Ti₄GeN₂ (space group Cmcm), Pᵢ center by r2SCAN (remark: with one N atom pushed out of its site, with the framework broken) => binding energy (BE) of one additional P atom -2.29 eV
CrB-type ZrSi, Pᵢ center by r2SCAN => binding energy (BE) of one additional P atom -3.04 eV, relaxation volume of one P interstitial 20.5 Å3, difference in total cell magnetic moment (with minus without one interstitial P atom) 0.00 μ_B
Hf₅Zr₂N₂ (space group C2/m), Pᵢ center by r2SCAN => binding energy (BE) of one additional P atom 2.06 eV, relaxation volume of one P interstitial 17.2 Å3, difference in total cell magnetic moment (with minus without one interstitial P atom) 0.00 μ_B
Zr2TiC2 (space group C2/m), interstitial P by r2SCAN => binding energy (BE) of one additional P atom 1.49 eV, relaxation volume of one P interstitial 13.3 Å3, difference in total cell magnetic moment (with minus without one interstitial P atom) 0.00 μ_B
Ruddlesden-Popper Ba2ZrO4 (space group I4/mmm), interstitial P by r2SCAN (remark: with one O atom pushed out of its site) => binding energy (BE) of one additional P atom -3.03 eV, relaxation volume of one P interstitial 24.7 Å3
MnNi7 (space group Fm-3m), interstitial P by r2SCAN => binding energy (BE) of one additional P atom -0.99 eV, relaxation volume of one P interstitial 18.4 Å3, difference in total cell magnetic moment (with minus without one interstitial P atom) -0.63 μ_B